Calculated properties

formula & space group & theory & remark & excess enthalpy over a mechanical mixture of P3m1 ZnGeCS and P3m1 ZnSiCS [meV per atom] \\
\hline
Zn3SiGe2C3S3 & P31m & DFT-HSE06 & doubtful: it includes the strain energy of another functional's geometry & -4.635 \\